DFT results

At the PET-OMAD-S (machine-learned potential) level, RhPt<sub>2</sub>Al<sub>3</sub> (P4/mmm) shows a G<sub>Hill</sub> of 47.43 GPa, an isotropic Young's modulus in the Voigt–Reuss–Hill (VRH) scheme of 131.3 GPa, an elastic stiffness c11 of 214.8 GPa, an elastic stiffness c12 of 185.1 GPa, an elastic stiffness c13 of 171.1 GPa and an elastic stiffness c33 of 218.1 GPa.